Computed values

Within rev-vdW-DF2, an ordered monolayer of the alkyne C12H5F17 (R-C≡CH → RCC* + ½ H2, R = 1H,1H,2H,2H-perfluorodecyl) on pristine Ni(111) (surface density 2.4 molecules per nm², 1 in each cell) (remark: this kind of calculation missed its lab check) is found to have a z_max(molecules) − z_max(uncoated surface), excluding H atoms of 10.7 angstrom.
An ordered monolayer of the phosphonic acid C12H27O3P (R-PO(OH)2 → RPO3H* + H*, R = dodecyl, H* on a surface anion) on (001) face of bare monoclinic ZrO2 (surface density 3.73 molecules per nm², 1 in each cell) was studied in rev-vdW-DF2 (remark: this kind of calculation missed its lab check; includes a rearrangement of the surface), where its z_max(molecules) − z_max(uncoated surface), excluding H atoms equals 12.1 angstrom.
Within rev-vdW-DF2, an ordered monolayer of the silanetriol C8H20O3Si (O-H* + R-Si(OH)3 → O-Si(OH)2R* + H2O, R = octyl) on hydroxylated monoclinic-phase HfO2 (-111) bearing 2.3/nm² terminal OH and 2.3/nm² bridging OH (surface density 4.58 molecules per nm², 2 in each cell) (remark: this kind of calculation missed its lab check; the silanes aren't cross-linked) is found to have a z_max(molecules) − z_max(uncoated surface), excluding H atoms of 11.0 angstrom.
Within rev-vdW-DF2, an ordered monolayer of the carboxylic acid C7H6O2 (R-COOH → RCOO* + ½ H2, R = phenyl) on pristine Ag(111) (surface density 3.97 molecules per nm², 2 in each cell) (remark: this kind of calculation missed its lab check) is found to have a z_max(molecules) − z_max(uncoated surface), excluding H atoms of 6.7 angstrom.
Within rev-vdW-DF2, an ordered monolayer of the phosphonic acid C6H7O3P (R-PO(OH)2 → RPO3H* + ½ H2, R = phenyl) on bare Re(0001) (4.36 molecules per nm², 2 per cell) (remark: this kind of calculation missed its lab check) is found to have a z_max(molecules) − z_max(uncoated surface), excluding H atoms of 7.3 angstrom.
Within rev-vdW-DF2, an ordered monolayer of the phosphonic acid C6H7O3P (R-PO(OH)2 → RPO3H* + H*, R = phenyl, H* on a surface anion) on bare tetragonal SrTiO3(001), TiO2-ended (3.3 molecules per nm², 1 per cell) (remark: this kind of calculation missed its lab check) is found to have a z_max(molecules) − z_max(uncoated surface), excluding H atoms of 6.7 angstrom.
Within rev-vdW-DF2, an ordered monolayer of the carboxylic acid C12H25NO2 (R-COOH → RCOO* + ½ H2, R = 11-aminoundecyl) on adsorbate-free TiN(100) (surface density 3.74 molecules per nm², 1 in each cell) (remark: this kind of calculation missed its lab check) is found to have a z_max(molecules) − z_max(uncoated surface), excluding H atoms of 12.7 angstrom.
Within rev-vdW-DF2, an ordered monolayer of the alkyne C10H18 (R-C≡CH → RCC* + ½ H2, R = octyl) on pristine Ir(111) (surface density 4.49 molecules per nm², 2 in each cell) (remark: this kind of calculation missed its lab check) is found to have a z_max(molecules) − z_max(uncoated surface), excluding H atoms of 10.1 angstrom.
An ordered monolayer of the carboxylic acid C8H8O2 (R-COOH → RCOO* + ½ H2, R = benzyl) on bare Au(111) (3.43 molecules per nm², 1 per cell) was studied in rev-vdW-DF2 (remark: this kind of calculation missed its lab check; without the herringbone reconstruction), where its z_max(molecules) − z_max(uncoated surface), excluding H atoms equals 6.4 angstrom.